DFT results

At the PBEsol level, triclinic Br2Pb3SeTe (P-1) shows a Pb3Te2Br2–Pb3Se2Br2 mixing energy (C2/m endmembers as reference) of 8.181 meV/atom.

At the revTPSS level, triclinic Br4Pb6Se3Te (P1) (remark: doubtful: it includes the strain energy of another functional's geometry) shows a Pb3Te2Br2–Pb3Se2Br2 mixing energy (C2/m endmembers as reference) of 3.802 meV/atom.

At the rev-vdW-DF2 level, triclinic Br4Pb6SeTe3 (P1) (remark: doubtful: it includes the strain energy of another functional's geometry) shows a Pb3Te2Br2–Pb3Se2Br2 mixing energy (C2/m endmembers as reference) of 3.908 meV/atom.